First-principles data

| Compound | Space group | System | Method | Remark | Result | experiment |
|---|---|---|---|---|---|---|
| monoclinic NbS2Cl2 | C2/m | - | PBE+D3(BJ) | - | average interlayer spacing 6.144 Å | - |
| trigonal InGaAlP3 | P3m1 | (11-20) surface plane, 4.0 Å film | DFT (LDA) | doubtful: it includes the strain energy of another functional's geometry | E_surf 0.75 J m⁻² | - |
| cubic ordered MgTe0.25S0.75 | Pm-3m | - | DFT-PBEsol | - | computed band-gap energy 1.76 eV | - |
| wurtzite InSb | P63mc | (11-20) surface, 11.7 Å film | r2SCAN+rVV10 | - | computed band-gap energy 0.93 eV | bulk InSb (cubic, F-43m): band gap = 0.18 eV (300 K) |
| alpha-MoO3 | Pnma | sheet, 1 layer | vdW-DF2 | - | conduction band minimum below the vacuum level 7.05 eV | MoO3 (Pnma): electron affinity = 6.4 eV |
| corundum divanadium trioxide | R-3c | (0001) surface plane, 7.1 Å film | DFT-PBEsol | - | E_surf 1.87 J m⁻² | - |
| Hg3BiSbS2Cl8 | Cm | - | r2SCAN0+D4 | doubtful: it includes the strain energy of another functional's geometry | energy of mixing ΔE_mix (reference states: Hg3Bi2S2Cl8 and Hg3Sb2S2Cl8, both in space group C2/m) 0.263 meV atom⁻¹ | - |
| Ge5Si9 | R3m | As substituting for Ge (site 4 of 5), 1 in 15 | DFT-PBE | doubtful | computed maximum gap around the Fermi energy 0.635 eV | - |